crystal & symmetry & case & functional & result \\
\hline
Pd$_2$ScTe$_3$ (palladium scandium telluride) & P-3m1, no. 164 & - & PBEsol & lowest zone-center optical phonon frequency (negative if imaginary) 30.09 cm-1 \\
GePdPtSi & Pm, no. 6 & +1% uniaxial strain along [001] & r2SCAN & volume per atom 16 Å³/atom \\